[LDA+SOC] sodium selenide Na2Se (space group Pn-3m): conduction-band effective mass = 0.28 m_0
[r²SCAN] Pb4HgS5 (space group I4): conduction-band effective mass = 0.22 m_0
[rev-vdW-DF2] SnGeIn2O5 (space group P3m1) (remark: doubtful: the gap is so narrow that the bands may be inverted): conduction-band effective mass = 0.16 m_0
[GGA-PBEsol] Cd2Al2O5 (space group R3m): conduction-band effective mass = 0.21 m_0
[mTASK] CH7P7O4 (space group Pc): conduction-band effective mass = 3.29 m_0
[GGA-PBEsol] cesium silver gold selenide CsAgAu2Se2 (space group C2/m), biaxial ε_∥ = -1.6%, (001) plane: conduction-band effective mass = 0.42 m_0
[HSE] AlGaSe3 (space group Pmm2): conduction-band effective mass = 0.21 m_0
[SG4] magnesium tin sulfide Mg2SnS4 (space group I-42m): conduction-band effective mass = 0.34 m_0